We ran r²SCAN on Rh5SiSn (space group P4/mmm) and found that its ε_2^inter(3 eV) is 17 and its ε_2^inter(5 eV) is 7.2.
When HfO6Rb2Te (space group Fm-3m) is calculated with r²SCAN, the average QTAIM atomic volume of Rb is 18.9 Å³, the average QTAIM atomic volume of Hf is 10.2 Å³, the average QTAIM atomic volume of Te is 8.5 Å³ and the average QTAIM atomic volume of O is 12.8 Å³.
When antiperovskite Ca3OPb is calculated with r2SCAN shifted to the HSE06 gap, the refractive index in the long-wavelength limit is 4.00, the clamped-ion dielectric permittivity ε(∞) is 16.0, the optical constant n at 589 nm is 3.40, the optical absorption edge at 1 μm⁻¹ (direct transitions only) is 0.41 eV, the theoretical absorption onset relative to the band gap is 0.00 eV and the optical absorption edge at 10 μm⁻¹ (direct transitions only) is 1.10 eV.
When FeMnNi6 (space group P4/mmm) is calculated with r²SCAN, the ε_2^inter(3 eV) is 16 and the ε_2^inter(5 eV) is 5.1.